yttrium platinum phosphide (YPtP) [P6̄m2, no. 187] / DFT (PBEsol) / enthalpy of formation -1.4 eV atom⁻¹
intermetallic ZrTi₂In₅ [I4/mmm, no. 139], (100) slab, 6.4 Å slab / DFT (PBEsol) / vacuum work function 4.2 eV
intermetallic ZrAuAl₂, (001)-oriented film, ~13 Å thick, indexed on the ordered crystal's axes / DFT (PBEsol) / density of electronic states g(E) within roughly 0.2 eV on either side of the Fermi level 0.691 states/eV per atom
Hf1 Se1 Te1, neutral hafnium monovacancy (VHf) (next to 3 Se and 3 Te) in a sheet, 27-atom supercell, referenced to the pure elements / r2SCAN meta-GGA / formation energy E_f 5.7 eV